First-principles data

We ran hybrid DFT (HSE06) on RuMnCaGe2 (space group No. 119) and found that its net magnetic moment is 0.62 μB/atom.